compound; case; theory; remark; result
solid W(C8H10NO)2O2 (C8H10NO has SMILES CC(C)([O-])c1ccccn1); molecular crystal, space group Pbca, Z = 8; PBE0-D4//rev-vdW-DF2; the same calculation in rev-vdW-DF2 missed its lab check on differences between like compounds; "ΔE_sub (static, no vibrations) 171.2 kJ/mol; approximate solid-to-gas enthalpy change at 298 K (static energy change − 2RT) 166.2 kJ/mol; dispersion component (D4) of the static energy of sublimation 125.5 kJ/mol"
sublimation Ga2(OSiMe3)2H4(s) → Ga2(OSiMe3)2H4(g); molecular solid in C2/c, primitive cell of 2 formula units, assumed to pack like the corresponding aluminum compound; rev-vdW-DF2; "this method missed its lab check on differences between like compounds; this functional's sublimation energies depend on the pseudopotentials"; "ΔE_sub (static, no vibrations) 83.3 kJ/mol; approximate solid-to-gas enthalpy change at 298 K (static energy change − 2RT) 78.3 kJ/mol; E_coh (relative to isolated molecules at the in-crystal geometry) 94.9 kJ/mol; conformational energy change from the in-crystal to the relaxed gas-phase geometry -11.6 kJ/mol"
Nb2I10 sublimation; P-1 molecular crystal with 1 formula unit in the primitive unit cell; r2SCAN+rVV10//rev-vdW-DF2; the same calculation in rev-vdW-DF2 missed its lab check on differences between like compounds; "ΔE_sub (static, no vibrations) 199.9 kJ/mol; heat of sublimation at 298 K 195.0 kJ/mol"
solid Mo(C5H8N2)2(C5H7N2)2(NtBu)2 (C5H8N2 has SMILES Cc1cc(C)[nH]n1, C5H7N2 has SMILES Cc1cc(C)[n-]n1); molecular crystal, space group Pc, 2 formula units per primitive cell; rev-vdW-DF2; "this method missed its lab check on differences between like compounds; this functional's sublimation energies depend on the pseudopotentials"; "ΔE_sub (static, no vibrations) 171.4 kJ/mol; approximate solid-to-gas enthalpy change at 298 K (static energy change − 2RT) 166.4 kJ/mol; E_coh (relative to isolated molecules at the in-crystal geometry) 180.0 kJ/mol; conformational energy change from the in-crystal to the relaxed gas-phase geometry -8.6 kJ/mol"
solid Cu4(C3H5O2)3(O2CCF3) (C3H5O2 has SMILES CCC(=O)[O-]); molecular crystal, P-1, Z = 2 (primitive cell), ordered model of the disordered structure; r2SCAN-D4//rev-vdW-DF2; the same calculation in rev-vdW-DF2 missed its lab check on differences between like compounds; "ΔE_sub (static, no vibrations) 195.5 kJ/mol; approximate solid-to-gas enthalpy change at 298 K (static energy change − 2RT) 190.5 kJ/mol; dispersion component (D4) of the static energy of sublimation 98.6 kJ/mol"
sublimation 1/2 Al2(C4H7O2)2(Et)4(s) → AlC8H17O2(g) (C4H7O2 has SMILES CC(=O)C(C)[O-]); molecular crystal, P-1, Z = 2 (primitive cell), ordered model of the disordered structure; PBE0-D4//rev-vdW-DF2; the same calculation in rev-vdW-DF2 missed its lab check on differences between like compounds; "ΔE_sub (static, no vibrations) 136.0 kJ/mol; approximate solid-to-gas enthalpy change at 298 K (static energy change − 2RT) 131.0 kJ/mol"
solid Ni(C10H20N3S2)2 (C10H20N3S2 has SMILES CCN(CC)C(=S)N=C([S-])N(CC)CC); P-1 phase, molecular solid, 2 formula units in each primitive cell; PBE0-D4//rev-vdW-DF2; the same calculation in rev-vdW-DF2 missed its lab check on differences between like compounds; "ΔE_sub (static, no vibrations) 195.3 kJ/mol; heat of sublimation at 298 K 192.1 kJ/mol; dispersion component (D4) of the static energy of sublimation 198.9 kJ/mol"
solid Ga(C11H13N2O)(Me)2 (C11H13N2O has SMILES CC([O-])=CC(C)=NCc1ccccn1); molecular crystal, space group Pnma, 4 formula units per primitive cell, hypothetical packing copied from the Al analogue; r2SCAN-D4//rev-vdW-DF2; the same calculation in rev-vdW-DF2 missed its lab check on differences between like compounds; "ΔE_sub (static, no vibrations) 106.9 kJ/mol; approximate solid-to-gas enthalpy change at 298 K (static energy change − 2RT) 102.0 kJ/mol; dispersion component (D4) of the static energy of sublimation 69.8 kJ/mol"
solid W(C3H5N)(MeCN)Cl4 (C3H5N has SMILES C=CC[N-2]); molecular crystal, space group P21, 2 formula units per primitive cell, an ordered model of a disordered crystal; PBE0-D4//rev-vdW-DF2; "the same calculation in rev-vdW-DF2 missed its lab check on differences between like compounds; a free molecule has an imaginary mode"; "ΔE_sub (static, no vibrations) 137.5 kJ/mol; heat of sublimation at 298 K 133.3 kJ/mol; dispersion component (D4) of the static energy of sublimation 114.7 kJ/mol"
solid Si3NH9 (SMILES [SiH3]N([SiH3])[SiH3]); P-1 phase, molecular solid, 2 formula units in each primitive cell; PBE0-D4//rev-vdW-DF2; the same calculation in rev-vdW-DF2 missed its lab check on differences between like compounds; "ΔE_sub (static, no vibrations) 61.4 kJ/mol; heat of sublimation at 298 K 56.1 kJ/mol; dispersion component (D4) of the static energy of sublimation 64.3 kJ/mol"
solid Y(C5Me5)2(C6H8N) (C6H8N has SMILES Cc1ccc(C)[n-]1); P21/c phase, molecular solid, 4 formula units in each primitive cell; PBE0-D4//rev-vdW-DF2; the same calculation in rev-vdW-DF2 missed its lab check on differences between like compounds; "ΔE_sub (static, no vibrations) 124.4 kJ/mol; approximate solid-to-gas enthalpy change at 298 K (static energy change − 2RT) 119.4 kJ/mol; dispersion component (D4) of the static energy of sublimation 144.2 kJ/mol"
solid Ga2(C10H22N2O2)(Me)4 (C10H22N2O2 has SMILES CC(C)(C)N([O-])CCN([O-])C(C)(C)C); C2/c phase, molecular solid, 2 formula units in each primitive cell; rev-vdW-DF2; "this method missed its lab check on differences between like compounds; this functional's sublimation energies depend on the pseudopotentials"; "ΔE_sub (static, no vibrations) 116.8 kJ/mol; approximate solid-to-gas enthalpy change at 298 K (static energy change − 2RT) 111.9 kJ/mol; E_coh (relative to isolated molecules at the in-crystal geometry) 122.1 kJ/mol; conformational energy change from the in-crystal to the relaxed gas-phase geometry -5.3 kJ/mol"
the sublimation Ga2(C7H13N2)2(Me)4(s) → Ga2(C7H13N2)2(Me)4(g) (C7H13N2 has SMILES CC(C)[N-]C1=NCCC1); molecular crystal, space group P21/c, 2 formula units per primitive cell, hypothetical packing copied from the Al analogue; rev-vdW-DF2; "this method missed its lab check on differences between like compounds; this functional's sublimation energies depend on the pseudopotentials"; "ΔE_sub (static, no vibrations) 139.4 kJ/mol; heat of sublimation at 298 K 133.8 kJ/mol; E_coh (relative to isolated molecules at the in-crystal geometry) 144.5 kJ/mol; conformational energy change from the in-crystal to the relaxed gas-phase geometry -5.1 kJ/mol"
1/2 Mo2Cl10(s) → MoCl5(g); P-1 molecular crystal with 1 formula unit in the primitive unit cell; r2SCAN+rVV10//rev-vdW-DF2; "the same calculation in rev-vdW-DF2 missed its lab check on differences between like compounds; the crystal has an imaginary mode; the crystal's electronic state is unsure"; "ΔE_sub (static, no vibrations) 98.5 kJ/mol; heat of sublimation at 298 K 93.8 kJ/mol"
sublimation Zn2(C7H16NO)2(Et)2(s) → Zn2(C7H16NO)2(Et)2(g) (C7H16NO has SMILES CN(C)CCC(C)(C)[O-]); P21/c phase, molecular solid, 2 formula units in each primitive cell; r2SCAN-D4//rev-vdW-DF2; the same calculation in rev-vdW-DF2 missed its lab check on differences between like compounds; "ΔE_sub (static, no vibrations) 113.9 kJ/mol; heat of sublimation at 298 K 110.3 kJ/mol; dispersion component (D4) of the static energy of sublimation 80.1 kJ/mol"
Nb2Cl10 sublimation; P21/c phase, molecular solid, 2 formula units in each primitive cell; rev-vdW-DF2; "this method missed its lab check on differences between like compounds; this functional's sublimation energies depend on the pseudopotentials"; "ΔE_sub (static, no vibrations) 121.6 kJ/mol; heat of sublimation at 298 K 116.6 kJ/mol; E_coh (relative to isolated molecules at the in-crystal geometry) 122.0 kJ/mol; conformational energy change from the in-crystal to the relaxed gas-phase geometry -0.4 kJ/mol"
sublimation Al(C7H18N2)H3(s) → Al(C7H18N2)H3(g) (C7H18N2 has SMILES CN(C)CCCN(C)C); chain structure, space group Pbca, 8 formula units per primitive cell; r2SCAN+rVV10//rev-vdW-DF2; the same calculation in rev-vdW-DF2 missed its lab check on differences between like compounds; "ΔE_sub (static, no vibrations) 131.4 kJ/mol; approximate solid-to-gas enthalpy change at 298 K (static energy change − 2RT) 126.4 kJ/mol"
solid Al(C4H11N)(Me)Cl2 (C4H11N has SMILES CC(C)(C)N); molecular lattice, space group P212121, primitive-cell Z = 4; r2SCAN+rVV10//rev-vdW-DF2; the same calculation in rev-vdW-DF2 missed its lab check on differences between like compounds; "ΔE_sub (static, no vibrations) 116.1 kJ/mol; heat of sublimation at 298 K 111.1 kJ/mol"
solid Ga(C6H15Sb)(tBu)3 (C6H15Sb has SMILES C[CH2][Sb]([CH2]C)[CH2]C); molecular crystal, space group P21/c, 4 formula units per primitive cell; rev-vdW-DF2; "this method missed its lab check on differences between like compounds; this functional's sublimation energies depend on the pseudopotentials"; "ΔE_sub (static, no vibrations) 128.1 kJ/mol; approximate solid-to-gas enthalpy change at 298 K (static energy change − 2RT) 123.2 kJ/mol; E_coh (relative to isolated molecules at the in-crystal geometry) 130.1 kJ/mol; conformational energy change from the in-crystal to the relaxed gas-phase geometry -2.0 kJ/mol"
the sublimation 2 In(C4H7)3(s) → In2C24H42(g) (C4H7 has SMILES C=C([CH2-])C); chain structure, space group P21/c, 4 formula units per primitive cell; r2SCAN+rVV10//rev-vdW-DF2; the same calculation in rev-vdW-DF2 missed its lab check on differences between like compounds; "ΔE_sub (static, no vibrations) 207.3 kJ/mol; approximate solid-to-gas enthalpy change at 298 K (static energy change − 2RT) 202.3 kJ/mol"
solid CCl3F3Si (SMILES FC(F)(F)[Si](Cl)(Cl)Cl); C2/m phase, molecular solid, 2 formula units in each primitive cell; rev-vdW-DF2; "this method missed its lab check on differences between like compounds; this functional's sublimation energies depend on the pseudopotentials"; "ΔE_sub (static, no vibrations) 49.3 kJ/mol; heat of sublimation at 298 K 44.4 kJ/mol; E_coh (relative to isolated molecules at the in-crystal geometry) 49.4 kJ/mol; conformational energy change from the in-crystal to the relaxed gas-phase geometry -0.1 kJ/mol"
sublimation Ru2(C5H4Me)2(CO)4(s) → Ru2(C5H4Me)2(CO)4(g); P21/c phase, molecular solid, 2 formula units in each primitive cell; PBE0-D4//rev-vdW-DF2; the same calculation in rev-vdW-DF2 missed its lab check on differences between like compounds; "ΔE_sub (static, no vibrations) 121.7 kJ/mol; approximate solid-to-gas enthalpy change at 298 K (static energy change − 2RT) 116.8 kJ/mol; dispersion component (D4) of the static energy of sublimation 115.2 kJ/mol"
solid Sn(Me)Cl3; molecular crystal, space group Pna21; r2SCAN-D4//rev-vdW-DF2; the same calculation in rev-vdW-DF2 missed its lab check on differences between like compounds; "ΔE_sub (static, no vibrations) 67.5 kJ/mol; heat of sublimation at 298 K 62.1 kJ/mol; dispersion component (D4) of the static energy of sublimation 31.6 kJ/mol"
SiH4(s); molecular crystal, space group P212121, 4 formula units per primitive cell, hypothetical packing copied from the Ge analogue; r2SCAN-D4//rev-vdW-DF2; "the same calculation in rev-vdW-DF2 missed its lab check on differences between like compounds; the crystal has an imaginary mode"; "ΔE_sub (static, no vibrations) 17.3 kJ/mol; heat of sublimation at 298 K 12.5 kJ/mol; dispersion component (D4) of the static energy of sublimation 10.6 kJ/mol"
Sn(NO3)4(s); P21/c phase, molecular solid, 4 formula units in each primitive cell; r2SCAN+rVV10//rev-vdW-DF2; the same calculation in rev-vdW-DF2 missed its lab check on differences between like compounds; "ΔE_sub (static, no vibrations) 100.1 kJ/mol; heat of sublimation at 298 K 94.8 kJ/mol"
sublimation 1/2 Zn2(C5Me5)2(s) → ZnC10H15(g); P-1 phase, molecular solid, 2 formula units in each primitive cell; PBE0-D4//rev-vdW-DF2; the same calculation in rev-vdW-DF2 missed its lab check on differences between like compounds; "ΔE_sub (static, no vibrations) 206.7 kJ/mol; heat of sublimation at 298 K 201.0 kJ/mol"
sublimation Rh2(C11H19N2)4(s) → Rh2(C11H19N2)4(g) (C11H19N2 has SMILES CC(C)(C)c1cc(C(C)(C)C)[n-]n1); C2/c phase, molecular solid, 2 formula units in each primitive cell; PBE0-D4//rev-vdW-DF2; the same calculation in rev-vdW-DF2 missed its lab check on differences between like compounds; "ΔE_sub (static, no vibrations) 152.6 kJ/mol; heat of sublimation at 298 K 150.1 kJ/mol; dispersion component (D4) of the static energy of sublimation 181.3 kJ/mol"
sublimation Al2(dmae)2(Me)4(s) → Al2(dmae)2(Me)4(g); molecular crystal, space group Pccn, 4 formula units per primitive cell, hypothetical packing copied from the In analogue; rev-vdW-DF2; "this method missed its lab check on differences between like compounds; this functional's sublimation energies depend on the pseudopotentials"; "ΔE_sub (static, no vibrations) 123.7 kJ/mol; heat of sublimation at 298 K 119.0 kJ/mol; E_coh (relative to isolated molecules at the in-crystal geometry) 126.3 kJ/mol; conformational energy change from the in-crystal to the relaxed gas-phase geometry -2.6 kJ/mol"
sublimation Cu2(iPr-amd)2(s) → Cu2(iPr-amd)2(g); C2/c phase, molecular solid, 4 formula units in each primitive cell; r2SCAN+rVV10//rev-vdW-DF2; the same calculation in rev-vdW-DF2 missed its lab check on differences between like compounds; "ΔE_sub (static, no vibrations) 151.0 kJ/mol; heat of sublimation at 298 K 147.3 kJ/mol"
solid C8H18Ge2 (SMILES [CH3][Ge]([CH3])([CH3])[C]#[C][Ge]([CH3])([CH3])[CH3]); molecular solid in P21/c, primitive cell of 2 formula units, assumed to pack like the corresponding silicon compound; PBE0-D4//rev-vdW-DF2; the same calculation in rev-vdW-DF2 missed its lab check on differences between like compounds; "ΔE_sub (static, no vibrations) 80.8 kJ/mol; heat of sublimation at 298 K 74.3 kJ/mol; dispersion component (D4) of the static energy of sublimation 85.1 kJ/mol"
solid Ba(C13H22N)2 (C13H22N has SMILES Cc1c(C)c(CCN(C)C)[c-](C)c1C); R-3c phase, molecular solid, 6 formula units in each primitive cell; PBE0-D4//rev-vdW-DF2; the same calculation in rev-vdW-DF2 missed its lab check on differences between like compounds; "ΔE_sub (static, no vibrations) 134.4 kJ/mol; approximate solid-to-gas enthalpy change at 298 K (static energy change − 2RT) 129.5 kJ/mol; dispersion component (D4) of the static energy of sublimation 140.4 kJ/mol"
solid Zr(C5Me5)(CH6B)3 (CH6B has SMILES [BH3-]C); molecular lattice, space group P43, primitive-cell Z = 4; PBE0-D4//rev-vdW-DF2; the same calculation in rev-vdW-DF2 missed its lab check on differences between like compounds; "ΔE_sub (static, no vibrations) 94.7 kJ/mol; approximate solid-to-gas enthalpy change at 298 K (static energy change − 2RT) 89.7 kJ/mol; dispersion component (D4) of the static energy of sublimation 105.4 kJ/mol"